compound, symmetry, case, theory, remark, result
α-PdCl2(110), -, "reaction Pd(NMe2)* + Cl* + HNMe2(g) → Pd(NMe2)2* + HCl(g) at a top Pd atom (originally bonded to 4 Cl), 1.55 nm² surface cell", RPBE//r2SCAN+rVV10, not checked against measurements, reaction energy of the ligand's uptake 0.12 eV
Al7BN8, Cm, "Nb on Al's site, an ordered alloy, on the 4b site with 4 N neighbours at a mean 1.90 Å", r2SCAN with HSE06 band edges, -, zero phonon line (hole capture at charge +1) 2.95 eV; relaxation energy (hole capture at charge +1) 1.16 eV; mean phonon energy (hole capture at charge +1) 69 meV; lower bound on the Huang Rhys factor (hole capture at charge +1) 16.8; classical barrier to nonradiative capture (hole capture at charge +1) 0.69 eV; emission width at 300 K (hole capture at charge +1) 0.71 eV